Computed values

Calculations on O25TiV9(001) (No. 11) (on: anion) with r2SCAN+U yield an energy of adsorption Ead of H bound to an anion of -2.59 eV.
Calculations on As2Cd2SSr2 (No. 166) with r2SCAN+rVV10 yield a crystallographic density Dx of 5.31 g/cm^3, a formation energy ΔEcp relative to the most competing phases of 10 meV per atom and a cohesive energy of 3.51 eV/atom.
Calculations on Al2BaF2Ge2Mg3O10 (No. 5) with HSE yield a theoretical minimum direct band gap of 6.15 eV and a crystallographic density Dx of 3.91 g/cm^3.
With r2SCAN+D4, we obtain for the (103) surface of BiCdO2I (P4mm) a surface energy σ of 0.5 J/m2.
Calculations on In2Se5Te (No. 160) with r2SCAN+rVV10 yield a shear modulus of 16 GPa and an E-modulus of 40 GPa.
Calculations on Na15SrO(CN2)7(OH) (No. 8) with HSE yield a theoretical band gap with SOC of 4.53 eV.
With r²SCAN, we obtain for Co4S8Sn (No. 216) a cell volume per atom of 18 Å3/atom.
With HSE, we obtain for AgBa2F2LiSe2 (No. 115) a cell volume per atom of 22 Å3/atom.
Calculations on N5Ti4 (No. 87) with r²SCAN yield a crystallographic density Dx of 4.74 g/cm^3, a formation energy ΔEcp relative to the most competing phases of 43 meV per atom, a cohesive energy of 6.47 eV/atom and a N(EF) of 0.22 per eV per atom.
Calculations on skutterudite Co2Ge3S3 (R-3) with r²SCAN yield a cell volume per atom of 16 Å3/atom.
Calculations on C4SiV6 (No. 63) with r²SCAN yield a formation energy from the elements of -0.6 eV/atom.
With r2SCAN+rVV10, we obtain for the (10-11) surface of PbGe2O6 (P-31m) a semilocal ionisation potential IP = E_vac − EV of 8.24 eV and a semi-local DFT electron affinity (EA) of 7.54 eV.
With r²SCAN, we obtain for La3AsN (Cmcm) a net magnetization of 0.0 μ_B/atom.
Calculations on AlAsSe6Si3 (No. 160) with HSE yield a theoretical minimum direct band gap of 1.35 eV and a theoretical band gap with SOC of 1.34 eV.
Calculations on KVO3·H2O (Pna21) with r²SCAN yield a K0 of 32 GPa.
With HSE, we obtain for Ga3PbTe4 (No. 12) a theoretical minimum direct band gap of 0.99 eV.
Calculations on AsCaFZn (No. 129) with r²SCAN yield a formation energy from the elements of -2.1 eV/atom.
Calculations on BGa5O9(010) (No. 36) with the study of adsorption in HSE06 (starting from r2SCAN's structures) (remark: at this coverage) yield a ΔE_H* (HSE06) of 0.54 eV.
Calculations on CuMn3PbPd5 (No. 25) with r²SCAN yield a formation energy from the elements of -0.4 eV/atom.
With r²SCAN, we obtain for B2CaO8Si2(1-10) (No. 2) an E_vac − E_VBM of 6.3 eV.
Calculations on CsPS4 (No. 20) with r2SCAN+rVV10 yield a crystallographic density Dx of 2.78 g/cm^3, a formation energy ΔEcp relative to the most competing phases of 17 meV per atom and a cohesive energy of 3.46 eV/atom.
With r²SCAN, we obtain for AgCl4HK6O12Pt2S4 (No. 1) a formation energy from the elements of -1.6 eV/atom.
Calculations on C18Si17SnTa36 (No. 187) with r²SCAN yield a cell volume per atom of 14 Å3/atom.
With r2SCAN+rVV10, we obtain for Al2As2CsGaTe2(001) (No. 131) a semi-local DFT electron affinity (EA) of -0.04 eV and a semilocal ionisation potential IP = E_vac − EV of 1.21 eV.